With DFT-r2SCAN, we obtain for La$_{5}$IrAg$_{2}$ in Pbam, no. 55 an electron occupation of the 4d subshell per silver atom of 9.7 and a centroid of the occupied Ag 4d PDOS (E$_{F}$ = 0) of -5.16 eV.
Calculations on Rh2UO6 in P42/mnm with DFT-r2SCAN yield an electron occupation of the 4d subshell per rhodium atom of 7.2, an occupied Rh 4d band center relative to the valence band maximum of -2.91 eV, an electron occupation of the 6d subshell per uranium atom of 1.6, an occupied U 6d band center relative to the valence band maximum of -5.42 eV, an electron occupation of the 5f subshell per uranium atom of 2.5 and an occupied U 5f band center relative to the valence band maximum of -3.18 eV.